First-principles data

At the rVV10 level, Al on the In site (site 4 of 6) in GaIn3Se2S2 in No. 156 (1/18 substitution) shows a substitution energy of -0.8 eV. At the AM05 level, the (101) surface plane of In2Pt in No. 140 (film thickness 6.4 Å) (remark: doubtful: it includes the strain energy of another functional's geometry) shows a surface energy of 1.0 J/m2. According to r2SCAN+SOC, the (110) surface plane of Ir2TaZr in No. 123 (film thickness 8.4 Å) has a surface energy of 2.4 J/m2. At the PET-MAD-S 1.6+D3(BJ) (machine-learned potential) level, WZnCd2O6 in No. 14 shows a bulk modulus of 174 GPa.